Calculated properties

When *Si3H8 → *SiH3SiH2 + *SiH3 on the Si-terminated (110) facet of Mo3Si is calculated with RPBE//rev-vdW-DF2 (remark: not checked against measurements; an adsorbate has partly split), the reaction energy for separately adsorbed reactants and products is -1.00 eV.

We ran r2SCAN+rVV10//rev-vdW-DF2 on the reaction C2H5* → CH3* + CH2* on Al/Co-terminated CoAl(110) (remark: not checked against measurements; the slab's lower magnetic state isn't used) and found that its reaction energy for separately adsorbed reactants and products is -0.18 eV.